Calculated properties

orthorhombic ordered Ba0.5Sr0.5Ga in Amm2; LDA; repulsion by spin fluctuations μₛ 0.68
Zn8Al in R-3m; LDA; repulsion by spin fluctuations μₛ 0.04